crystal; space group; case; experimental value; functional; electron affinity [eV]
MgHg2Zn3O6; C2; (100) surface, 10.1 Å film; -; DFT-PBE; 5.09
3C-AlN; -; (110)-oriented surface, 6.2 Å thin film; AlN (P63mc): electron affinity 1.9 eV; PBE0@PBE; 2.53